Computed values

c-BN, Ni replacing B, charge 0, spin 3/2, about Td symmetry, nucleus: N with 3 B at 1.53 Å and 1 Ni at 1.79 Å, 1.79 Å from the atom with the most spin, mean of 4 alike | r2SCAN on HSE06 geometries | quadrupolar coupling constant C_Q for nitrogen-14 -0.55 MHz | N↑ − N↓ in the atom's Voronoi cell 0.231 electrons
w-AlN, complex of Ca replacing Al and Sc replacing Al, charge +1, spin 1, about Cs symmetry, nucleus: N with 4 Al at 1.85 to 1.90 Å, 2.8 Å from the atom with the most spin, mean of 2 alike | r2SCAN on HSE06 geometries | quadrupolar coupling constant C_Q for nitrogen-14 0.16 MHz | N↑ − N↓ in the atom's Voronoi cell 0.063 electrons
α-GaN, Ir replacing Ga, charge +1, spin 1/2, about Cs symmetry, nucleus: N with 1 Ir at 1.97 Å and 3 Ga at 1.98 to 1.99 Å, 1.97 Å from the atom with the most spin | r2SCAN on HSE06 geometries | quadrupolar coupling constant C_Q for nitrogen-14 2.56 MHz | N↑ − N↓ in the atom's Voronoi cell 0.061 electrons